{"compound": "pyridine adsorbed on bare tetragonal W2N(001), of the β-Mo2N type", "system": "coverage 0.68 per nm², intact", "method": "vdW-DF2", "remark": "the surface is metastable, as it has a lower form", "shortest interfacial N-W bond, adsorbate N to substrate W [Å]": 2.14}